Simulation summary

## gas-phase formation of PtH$_{3}$F$_{3}$ and AlH$_{2}$F from PtH$_{2}$F$_{4}$ and AlH$_{3}$ via ligand exchange
ωB97X-D3(BJ) results
remark: a species has a lower, rearranged form
length of the newly formed Pt–H bond in the first product: 1.55 Å
Mayer bond order of the new Pt-H bond in the first product: 0.85
Hirshfeld partial charge on the Pt atom of the first product: 0.66 e